First-principles data

With r²SCAN+rVV10, we obtain for Ni(111) bonded to fluorite-type PbF2(110) (remark: this method failed a lab check: a work of adhesion's change between two substrates) an interfacial cleavage energy of 0.71 J m-2, a metal–substrate work of adhesion Wa (not exceeding 2σ_metal) of 0.71 J m-2 and a contact angle θ of 135 °.